DFT results

orthorhombic SnO2 (stannic oxide) (Fddd, no. 70)
functional: LAK
calculated band gap: 2.4 eV
observed: SnO2 (rutile, P42/mnm): band gap 3.7 eV

InGeO3 (P-31m)
functional: r2SCAN+D3(BJ)-ATM
hole mass (harmonic mean over directions): 0.847 m_e

hexagonal In2As (P63/mmc, no. 194)
functional: r2SCAN meta-GGA
volume: 24 Å³ per atom

GeSSe (Cc)
functional: r2SCAN meta-GGA
remark: doubtful
hole mass (harmonic mean over directions): 0.947 m_e

monoclinic ordered K0.5Rb0.5TlO (Cm, no. 8)
functional: MACE-MPA-0 (machine-learned potential)
remark: without LO-TO splitting
top optical phonon: 317 cm⁻¹

tetragonal ordered Hf0.5Zr1.5Pd (P4mm, no. 99)
functional: HSE06 hybrid DFT
calculated band gap: 0.0 eV

monoclinic SrSbAs2 (C2/m, no. 12)
functional: r2SCAN+D3(BJ)
energy of mixing from SrSb3 and SrAs3 in the C2/m structure: 11.69 meV/atom

hexagonal YFCl2 (P63/mmc, no. 194)
functional: rVV10
remark: without LO-TO splitting
top optical phonon: 385 cm⁻¹

1T-titanium(IV) sulfide (P-3m1, no. 164)
functional: r2SCAN+D3(BJ)
lattice constant a: 3.403 Å
lattice constant c: 5.698 Å
density: 3.254 g/cm³
mean distance to the nearest neighbour: 2.415 Å
shortest distance from Ti to its first shell of neighbours: 2.415 Å
longest distance from Ti to its first shell of neighbours: 2.415 Å
observed: a = 3.405, c = 5.69 Å (octahedral), density 3.22 g/cm³ (hexagonal)

trigonal Zr2SnPtSe8 (P3m1, no. 156)
functional: BEEF-vdW
volume: 28 Å³ per atom

In2CO (I-42d)
functional: DFT-LDA
density of states within about 0.2 eV of the Fermi level: 0.142 states/eV per atom

hexagonal MgAg6Al (P-6m2, no. 187)
functional: MACE-MPA-0 (machine-learned potential)
shear modulus (Hill average): 25.08 GPa
Young's modulus (Hill average): 67.88 GPa
elastic constant C11: 110.0 GPa
elastic constant C12: 65.66 GPa
elastic constant C13: 51.73 GPa
elastic constant C33: 135.9 GPa

orthorhombic ordered PbSe1.5S0.5 (Fmm2, no. 42)
functional: r2SCAN meta-GGA
energy of formation: -0.4 eV per atom

tetragonal Mg2ZnO3 (I4/mmm, no. 139), under an applied pressure of 16 GPa
functional: PET-MAD-S 1.6 (machine-learned potential)
volume: 9 Å³ per atom

tetragonal MnPd8 (I4/mmm, no. 139)
functional: DFT (PBEsol)
volume: 14 Å³ per atom

triclinic In2Si2S3O3 (P1, no. 1)
functional: DFT (PBEsol)
calculated smallest direct gap: 1.772 eV